Computed values

- Zn4SSe2Te (P-4m2): HISS+SOC calculated electronic band gap 2.28 eV
- rhombohedral HgPb3Se3Te (R3m): LDA calculated electronic band gap 0.48 eV
- cubic MgTiIrAl intermetallic (F-43m), (001) biaxial strain, ε = +0.8%: HSE calculated electronic band gap 1.57 eV
- KHg2AlS4 (I222), at 1 GPa: RS-DDH calculated electronic band gap 2.78 eV
- CaTa2O6 (P4/mmm), on the lattice of SrTa2O6: MS2 calculated electronic band gap 2.23 eV [expt.: unstrained CaTa2O6 (phase not stated): band gap = 4.0 eV]
- rhombohedral SSbSc2 (R3m): HSE calculated electronic band gap 0.00 eV
- monoclinic AsCdIn2P3Si (Cm): optB88-vdW calculated electronic band gap 0.85 eV
- Pb3ZnS2Se2 (R3m): HISS calculated electronic band gap 1.21 eV
- NiAs-type BaO, +2% biaxial strain in (10-10), no Poisson relaxation: B3PW91 calculated electronic band gap 4.18 eV [expt.: unstrained BaO (Fm-3m): band gap = 3.9 eV]
- CdZn3SeTeS2 (Amm2): GW (G₀W₀@r2SCAN) calculated electronic band gap 1.91 eV
- tetragonal Sr2MnSnO6 (strontium manganese tin oxide) (I4/m), (001) biaxial strain, ε = -2.4%: HSE calculated electronic band gap 2.45 eV
- tetragonal AlAsB2P2 (I-4m2), (100) biaxial strain, ε = +3%: revM11 calculated electronic band gap 5.59 eV